We ran r2SCAN+rVV10 on BaCa5Te6 [#12] (temperature: 600 K) and found that its percentage ratio of third-order to harmonic forces under classical thermal sampling is 28, its percent of heat-carrying phonon scattering due to four-phonon processes is 14 and its coherences' conductivity κC as a percentage of total lattice thermal conductivity is 11.
When HfMoO4 [#12] (temperature: 600 K) is calculated with r2SCAN+U, the percentage ratio of third-order to harmonic forces under classical thermal sampling is 20, the percent of heat-carrying phonon scattering due to four-phonon processes is 9 and the coherences' conductivity κC as a percentage of total lattice thermal conductivity is 4.